| Compound | Theory | Remark | P(CN = 3) for O [%] | P(CN = 4) for O [%] | P(CN = 5) for O [%] |
|---|---|---|---|---|---|
| a-In-Sn-O with an In:Sn atomic ratio of 9:1 | DFT-r2SCAN | a learned potential made the glass; not checked against measurements | 34 | 66 | 1 |